First-principles data

According to PBEsol, FeOsBi2I2 (space group P2/m) (+3% biaxial strain parallel to (100), zero out-of-plane strain) has a mean distance to the nearest neighbour of 2.663 Å, a shortest distance from Fe to its first shell of neighbours of 2.597 Å and a longest distance from Fe to its first shell of neighbours of 2.774 Å.
At the r2SCAN+D3(BJ) level, NbTiS4 (space group P-6m2) (+1.12% shear strain between [11-20] and [1-100]) shows a mean distance to the nearest neighbour of 2.449 Å, a shortest distance from Ti to its first shell of neighbours of 2.429 Å and a longest distance from Ti to its first shell of neighbours of 2.438 Å.
According to r2SCAN, a two-dimensional crystal of TiSTe has a mean distance to the nearest neighbour of 2.536 Å, a height between the outermost atoms of 3.064 Å, a lattice constant a of 3.611 Å and a mean distance from the Ti site to its 3 nearest neighbours of 2.404 Å.
According to PBE, a two-dimensional crystal of InSbTe3 (+3% in-plane biaxial strain) has a mean distance to the nearest neighbour of 3.005 Å, a height between the outermost atoms of 7.023 Å, a shortest distance from Te to its first shell of neighbours of 2.961 Å and a longest distance from Te to its first shell of neighbours of 3.288 Å.
At the PBEsol level, Ag4OI2 (space group I4/mmm) (on the lattice of Na4OI2) shows a mean distance to the nearest neighbour of 2.526 Å and a mean distance from the Ag site to its first shell of neighbours of 2.347 Å.
At the r2SCAN level, ordered Sn0.125Si0.875 (space group P-43m) (same cell size and shape as Si7Ge) shows a mean distance to the nearest neighbour of 2.349 Å and a mean distance from the Sn site to its 4 nearest neighbours of 2.482 Å.
At the PBE+D3(BJ) level, GeF2 (space group Pnma) (+3% biaxial strain parallel to (010), zero out-of-plane strain) shows a mean distance to the nearest neighbour of 1.897 Å, a shortest distance from Ge to its first shell of neighbours of 1.847 Å and a longest distance from Ge to its first shell of neighbours of 1.999 Å.
According to PBEsol, BaS (space group Fm-3m) (same cell size and shape as PbS) has a mean distance to the nearest neighbour of 2.951 Å and a mean distance from the Ba site to its 6 nearest neighbours of 2.951 Å.
At the LDA level, a two-dimensional crystal of Sb2Se2Te (+0.8% in-plane biaxial strain) shows a mean distance to the nearest neighbour of 2.885 Å, a height between the outermost atoms of 6.841 Å, a shortest distance from Sb to its first shell of neighbours of 2.785 Å and a longest distance from Sb to its first shell of neighbours of 2.970 Å.
At the PBE level, Sc3Al2BN6 (space group P3m1) (same cell size and shape as Ga3Al2BN6) shows a mean distance to the nearest neighbour of 1.812 Å and a mean distance from the Sc site to its 4 nearest neighbours of 1.974 Å.
According to r2SCAN, a sheet of PdNb2S3Se3 (+1.2% biaxial strain in its plane) has a mean distance to the nearest neighbour of 2.453 Å, a height between the outermost atoms of 3.459 Å, a shortest distance from Se to its first shell of neighbours of 2.462 Å and a longest distance from Se to its first shell of neighbours of 3.379 Å.
According to PBEsol, InAl3P2As2 (space group Pmm2) (+3% biaxial strain parallel to (010), zero out-of-plane strain) has a mean distance to the nearest neighbour of 2.473 Å, a shortest distance from Al to its first shell of neighbours of 2.437 Å and a longest distance from Al to its first shell of neighbours of 2.515 Å.
At the r2SCAN level, CSiO4 (space group I41md) (uniaxial strain ∥ [110]: +2.4%, transverse dimensions constant) shows a mean distance to the nearest neighbour of 1.418 Å, a shortest distance from C to its first shell of neighbours of 1.160 Å and a longest distance from C to its first shell of neighbours of 1.160 Å.
At the PBEsol level, Fe2Ge3Si (space group Fmm2) (+3% shear strain between [001] and [010]) shows a mean distance to the nearest neighbour of 2.458 Å, a shortest distance from Ge to its first shell of neighbours of 2.465 Å and a longest distance from Ge to its first shell of neighbours of 3.155 Å.
At the r2SCAN level, HgZnTe2 (space group R-3m) (on the lattice of CdZnTe2) shows a mean distance to the nearest neighbour of 2.908 Å and a mean distance from the Hg site to its 6 nearest neighbours of 3.057 Å.
According to PBE, YLuSbBi (space group R3m) (same cell size and shape as YLuAsBi) has a mean distance to the nearest neighbour of 2.984 Å and a mean distance from the Sb site to its 6 nearest neighbours of 2.981 Å.
According to PBEsol, Rb2HgF4 (space group I4/mmm) (same cell size and shape as Cs2HgF4) has a mean distance to the nearest neighbour of 2.460 Å and a mean distance from the Rb site to its 9 nearest neighbours of 3.150 Å.
At the rev-vdW-DF2 level, Si3H (space group P-3m1) (+2% biaxial strain in the (0001) plane, other dimensions held) shows a mean distance to the nearest neighbour of 1.945 Å, a shortest distance from Si to its first shell of neighbours of 1.506 Å and a longest distance from Si to its first shell of neighbours of 2.399 Å.
At the PBE level, SnSi2 (space group Imma) (+3% shear strain between [100] and [001]) shows a mean distance to the nearest neighbour of 2.452 Å, a shortest distance from Sn to its first shell of neighbours of 2.618 Å and a longest distance from Sn to its first shell of neighbours of 2.809 Å.
At the PBE level, a two-dimensional crystal of TaSnSSe3 shows a mean distance to the nearest neighbour of 2.561 Å, a height between the outermost atoms of 3.183 Å, a lattice constant a of 3.699 Å, a lattice constant b of 6.743 Å and a mean distance from the Ta site to its 6 nearest neighbours of 2.598 Å.
According to PBE, a two-dimensional crystal of PbFI (-1.5% in-plane biaxial strain) has a mean distance to the nearest neighbour of 2.842 Å, a height between the outermost atoms of 6.394 Å, a shortest distance from I to its first shell of neighbours of 3.384 Å and a longest distance from I to its first shell of neighbours of 3.812 Å.
At the PBEsol level, InAlNSb (space group P3m1) ([11-20]–[1-100] shear strain: +1.5%) shows a mean distance to the nearest neighbour of 2.153 Å, a shortest distance from N to its first shell of neighbours of 1.863 Å and a longest distance from N to its first shell of neighbours of 1.863 Å.
At the PBEsol level, Hf2GeSiO8 (space group I-4m2) ([110]–[001] shear strain: +4.5%) shows a mean distance to the nearest neighbour of 1.757 Å, a shortest distance from Hf to its first shell of neighbours of 2.078 Å and a longest distance from Hf to its first shell of neighbours of 2.335 Å.
At the PBE level, CaMnO2 (space group C2/m) (-2.4% biaxial strain in the (001) plane, other dimensions held) shows a mean distance to the nearest neighbour of 2.257 Å, a shortest distance from Mn to its first shell of neighbours of 2.234 Å and a longest distance from Mn to its first shell of neighbours of 2.247 Å.